r2SCAN gives ZnAu₂Mn (space group Fm3̄m, No. 225) a volume per atom of 16.0 Å³ per atom. r2SCAN predicts that Cu₃LaO₄ (space group Pm3̄n, No. 223) has a vibrational contribution to the free energy at 50 K of 48 meV/atom, a vibrational contribution to the free energy at 100 K of 46 meV/atom, a vibrational contribution to the free energy at 200 K of 34 meV/atom, a vibrational contribution to the free energy at 298 K of 13 meV/atom, a vibrational contribution to the free energy at 600 K of -92 meV/atom and a vibrational contribution to the free energy at 1000 K of -289 meV/atom. r2SCAN+rVV10 gives Hg₂MgS₃ (space group Imm2, No. 44) (at 300 kelvin) a cubic anharmonic force as a percentage of the harmonic force at classical thermal displacements of 26, a 4ph percentage of the scattering rate of heat-carrying modes of 34 and a coherence contribution to lattice thermal conductivity in percent of 15. r2SCAN predicts that Ca3Ga2N4 (space group C2/c) has a √⟨u_a²⟩ of N at 298 K of 0.075 Å, an rms displacement u_rms of N along [010] at T = 298 K of 0.072 Å and an rms displacement of N along c at 298 K of 0.083 Å. HSE06 + spin-orbit coupling gives InBiSe₂ (space group C2/m, No. 12) an intrinsic carrier density at 300 K of 6.2e+19 cm^-3, an intrinsic carrier density at 600 K of 7.4e+19 cm^-3 and an intrinsic carrier density at 900 K of 9.2e+19 cm^-3. r2SCAN+rVV10 predicts that CsSm2Ag3Te5 (space group Cmcm) (at 300 K) has a median free path of the heat carriers of 32 nm, a median speed of heat-carrying phonons of 1.4 km/s and a median τ of heat-carrying phonons of 16 ps. HSE06 + spin-orbit coupling predicts that hole carriers in CaB₂S₃O₁₃ (space group P2₁/m, No. 11) (remark: The holes are so heavy that they may hop rather than move in bands, which the calculation assumes) has an absolute Seebeck coefficient S(T = 900 K) at doping level N = 1e+18 cm⁻³ of 852 uV/K, an absolute Seebeck coefficient S(T = 900 K) at doping level N = 1e+19 cm⁻³ of 653 uV/K, an absolute Seebeck coefficient S(T = 900 K) at doping level N = 1e+20 cm⁻³ of 455 uV/K and an absolute Seebeck coefficient S(T = 900 K) at doping level N = 1e+21 cm⁻³ of 258 uV/K. r2SCAN predicts that Ag4Cu3F10 (space group I4/mmm) (remark: has imaginary modes; may be too low, without LO-TO splitting) has a high-frequency edge of the phonon DOS of 489 1/cm.